DFT results

Cs₂PtF₆ (P3̄m1, no. 164), (112̄0) face, 6.2 Å film; HSE06; electron affinity 2.33 eV
CuAsO₂ (P1̄, no. 2), two-dimensional (2D) nanosheet, 3 layers; MS1; electron affinity 3.05 eV
geikielite (MgTiO₃), (101̄1) face, 8.3 Å film; HISS; electron affinity 2.00 eV
Sb₂SSeI₂ (Pm, no. 6), two-dimensional (2D) nanosheet, 3 layers; HSE06+D3(BJ) (remark: doubtful); electron affinity 4.42 eV
Rb2AgNbSe4 (Fddd), (100) surface, 6.0 Å film; SCAN+rVV10; electron affinity 3.52 eV
AgBiOSe (P4/nmm, no. 129), (101) face, 11.0 Å film; N12; electron affinity 4.25 eV
FrRb₂Br₃ (P3̄m1, no. 164), (101̄0) face, 8.6 Å film; HSE06; electron affinity 1.70 eV
Rb₂BaSn₂Se₄ (C2/m, no. 12), (100) face, 8.1 Å film; PBEsol; electron affinity 3.32 eV
CuTa₂O₆ (P1̄, no. 2), (100) face, 14.6 Å film; PBEsol (remark: not the ground state); electron affinity 5.44 eV
Ge2Si3 (C2/c), (001) surface, 15.5 Å film, hydrogen-capped; BLYP; electron affinity 4.41 eV
Pb2CdSSe2 (I4mm), (110) surface, 11.9 Å film; r²SCAN+SOC; electron affinity 3.87 eV
Te₂Se, point defect V_Te× (3-fold site) in a sheet, 48-atom cell; HSE06 (remark: doubtful: the cells may differ in a second way, such as a distortion that only some of them made, so their differences needn't come from the stated change); electron affinity 4.64 eV